Simulation summary

compound	space group	theory	DOS at the Fermi level [per eV per atom]
BaPt2GeSi	#129	r2SCAN meta-GGA	0.48
Y2Ir3AuSi4	#115	r2SCAN meta-GGA	0.48
Y4MgRh	#216	r2SCAN meta-GGA	0.87
YRu3B2	#191	r2SCAN meta-GGA	0.60
Y5GeP4	#87	r2SCAN meta-GGA	0.37
Ni6Pt12Cu	#148	r2SCAN meta-GGA	1.04
Sr4CuSn8	#25	r2SCAN meta-GGA	0.52
Bi3TiO7	#20	r2SCAN meta-GGA	0.38
In6GaSn2	#12	r2SCAN meta-GGA	0.39
Sr2Ag4SbAs3	#115	r2SCAN meta-GGA	0.25
Mn3Fe2Ge3	#193	r2SCAN meta-GGA	0.44
Zr4SnN2S	#187	r2SCAN meta-GGA	0.50